When C₆H₈KN₅O₂ (C2/c) is calculated with r2SCAN+rVV10, the mean on-site force constant Φ_ii of K is 50 N/m, the mean on-site force constant Φ_ii of C is 804 N/m, the mean on-site force constant Φ_ii of O is 518 N/m, the mean on-site force constant Φ_ii of N is 595 N/m and the mean on-site force constant Φ_ii of H is 239 N/m.

We ran r2SCAN+U on chromium orthoniobate (C2/m) and found that its mean on-site force constant Φ_ii of Cr is 365 N/m, its mean on-site force constant Φ_ii of Nb is 567 N/m and its mean on-site force constant Φ_ii of O is 247 N/m.

We ran r2SCAN on HfNiSi (Pnma) and found that its mean on-site force constant Φ_ii of Hf is 212 N/m, its mean on-site force constant Φ_ii of Ni is 140 N/m and its mean on-site force constant Φ_ii of Si is 214 N/m.

We ran r2SCAN+rVV10 on AgAlSiSe4 (I-4) and found that its mean on-site force constant Φ_ii of Ag is 52 N/m, its mean on-site force constant Φ_ii of Al is 166 N/m, its mean on-site force constant Φ_ii of Si is 243 N/m and its mean on-site force constant Φ_ii of Se is 142 N/m.

When thallous formate (Pnna) is calculated with r2SCAN, the mean on-site force constant Φ_ii of Tl is 44 N/m, the mean on-site force constant Φ_ii of H is 207 N/m, the mean on-site force constant Φ_ii of C is 883 N/m and the mean on-site force constant Φ_ii of O is 387 N/m.

When RhSbTe (P213) is calculated with r2SCAN, the mean on-site force constant Φ_ii of Rh is 201 N/m, the mean on-site force constant Φ_ii of Sb is 170 N/m and the mean on-site force constant Φ_ii of Te is 168 N/m.

We ran r2SCAN on CaAlF5 (P21/c) and found that its mean on-site force constant Φ_ii of Ca is 157 N/m, its mean on-site force constant Φ_ii of Al is 394 N/m and its mean on-site force constant Φ_ii of F is 144 N/m.

When FeCo₃Al₄ (P4/mmm) is calculated with r2SCAN, the mean on-site force constant Φ_ii of Fe is 157 N/m, the mean on-site force constant Φ_ii of Co is 200 N/m and the mean on-site force constant Φ_ii of Al is 177 N/m.

When LuRe₂ (P6₃/mmc) is calculated with r2SCAN, the mean on-site force constant Φ_ii of Lu is 159 N/m and the mean on-site force constant Φ_ii of Re is 216 N/m.

When Mg5MnSe6 (C2/m) is calculated with r2SCAN, the mean on-site force constant Φ_ii of Mg is 61 N/m, the mean on-site force constant Φ_ii of Mn is 58 N/m and the mean on-site force constant Φ_ii of Se is 89 N/m.

When zinc-blende GeSi (F-43m) is calculated with r2SCAN, the mean on-site force constant Φ_ii of Ge is 202 N/m and the mean on-site force constant Φ_ii of Si is 207 N/m.

When caesium diuranate (C2/m) is calculated with r2SCAN, the mean on-site force constant Φ_ii of Cs is 35 N/m, the mean on-site force constant Φ_ii of U is 681 N/m and the mean on-site force constant Φ_ii of O is 170 N/m.

When Mn2FeCr3O8 (R-3m) is calculated with r2SCAN+U, the mean on-site force constant Φ_ii of Mn is 176 N/m, the mean on-site force constant Φ_ii of Fe is 240 N/m, the mean on-site force constant Φ_ii of Cr is 356 N/m and the mean on-site force constant Φ_ii of O is 219 N/m.

We ran r2SCAN on CaAg₂GaF₈ (P2/m) and found that its mean on-site force constant Φ_ii of Ag is 123 N/m, its mean on-site force constant Φ_ii of Ca is 135 N/m, its mean on-site force constant Φ_ii of Ga is 342 N/m and its mean on-site force constant Φ_ii of F is 100 N/m.

When AgCuFeF₆ (C2/c) is calculated with r2SCAN+U, the mean on-site force constant Φ_ii of Ag is 56 N/m, the mean on-site force constant Φ_ii of Cu is 225 N/m, the mean on-site force constant Φ_ii of Fe is 321 N/m and the mean on-site force constant Φ_ii of F is 111 N/m.

We ran r2SCAN on sodium indium double tungstate (P2/c) and found that its mean on-site force constant Φ_ii of Na is 56 N/m, its mean on-site force constant Φ_ii of In is 250 N/m, its mean on-site force constant Φ_ii of W is 771 N/m and its mean on-site force constant Φ_ii of O is 265 N/m.

We ran r2SCAN+U on Sc₄V₂O₉ (P3̄c1) and found that its mean on-site force constant Φ_ii of Sc is 249 N/m, its mean on-site force constant Φ_ii of V is 277 N/m and its mean on-site force constant Φ_ii of O is 182 N/m.

When Pb3Zn3(TeO6)(PO4)2 (P321) is calculated with r2SCAN, the mean on-site force constant Φ_ii of Pb is 95 N/m, the mean on-site force constant Φ_ii of Zn is 182 N/m, the mean on-site force constant Φ_ii of P is 960 N/m, the mean on-site force constant Φ_ii of Te is 753 N/m and the mean on-site force constant Φ_ii of O is 278 N/m.

We ran r2SCAN+rVV10 on Ag(XeF₂)₂(PF₆) (I4/mcm) and found that its mean on-site force constant Φ_ii of Ag is 70 N/m, its mean on-site force constant Φ_ii of P is 841 N/m, its mean on-site force constant Φ_ii of Xe is 195 N/m and its mean on-site force constant Φ_ii of F is 168 N/m.

When Ca₂Mg₅Si₈O₂₂F₂ (C2/m) is calculated with r2SCAN, the mean on-site force constant Φ_ii of Ca is 133 N/m, the mean on-site force constant Φ_ii of Mg is 188 N/m, the mean on-site force constant Φ_ii of Si is 758 N/m, the mean on-site force constant Φ_ii of O is 349 N/m and the mean on-site force constant Φ_ii of F is 109 N/m.

We ran r2SCAN on CaAgF₃ (Pnma) and found that its mean on-site force constant Φ_ii of Ag is 53 N/m, its mean on-site force constant Φ_ii of Ca is 162 N/m and its mean on-site force constant Φ_ii of F is 74 N/m.

When Y2Zr2N3 (C2/m) is calculated with r2SCAN, the mean on-site force constant Φ_ii of Y is 188 N/m, the mean on-site force constant Φ_ii of Zr is 216 N/m and the mean on-site force constant Φ_ii of N is 157 N/m.

When Ag₄SnP₁₀ (R3m) is calculated with r2SCAN, the mean on-site force constant Φ_ii of Ag is 71 N/m, the mean on-site force constant Φ_ii of Sn is 99 N/m and the mean on-site force constant Φ_ii of P is 206 N/m.

When spinel cadmium selenochromite is calculated with r2SCAN, the mean on-site force constant Φ_ii of Cd is 93 N/m, the mean on-site force constant Φ_ii of Cr is 164 N/m and the mean on-site force constant Φ_ii of Se is 133 N/m.

When divanadium trisulfate (C2/c) is calculated with r2SCAN+U, the mean on-site force constant Φ_ii of V is 302 N/m, the mean on-site force constant Φ_ii of S is 1213 N/m and the mean on-site force constant Φ_ii of O is 378 N/m.

We ran r2SCAN on L12 FePt₃ (Pm3̄m) and found that its mean on-site force constant Φ_ii of Fe is 101 N/m and its mean on-site force constant Φ_ii of Pt is 194 N/m.

We ran r2SCAN on dihafnium silicide (I4/mcm) and found that its mean on-site force constant Φ_ii of Hf is 184 N/m and its mean on-site force constant Φ_ii of Si is 175 N/m.

When baria (P6₃/mmc) is calculated with r2SCAN+rVV10, the mean on-site force constant Φ_ii of Ba is 103 N/m and the mean on-site force constant Φ_ii of O is 68 N/m.

When lithium indium double tungstate (C2/c) is calculated with r2SCAN, the mean on-site force constant Φ_ii of Li is 35 N/m, the mean on-site force constant Φ_ii of In is 249 N/m, the mean on-site force constant Φ_ii of W is 771 N/m and the mean on-site force constant Φ_ii of O is 265 N/m.

When A-type dipraseodymium trioxide is calculated with r2SCAN, the mean on-site force constant Φ_ii of Pr is 224 N/m and the mean on-site force constant Φ_ii of O is 140 N/m.

When SrLa2Se4 (I-42d) is calculated with r2SCAN+rVV10, the mean on-site force constant Φ_ii of Sr is 78 N/m, the mean on-site force constant Φ_ii of La is 102 N/m and the mean on-site force constant Φ_ii of Se is 85 N/m.

When Y₂Bi₄S₉ (P3̄c1) is calculated with r2SCAN+rVV10, the mean on-site force constant Φ_ii of Y is 121 N/m, the mean on-site force constant Φ_ii of Bi is 96 N/m and the mean on-site force constant Φ_ii of S is 86 N/m.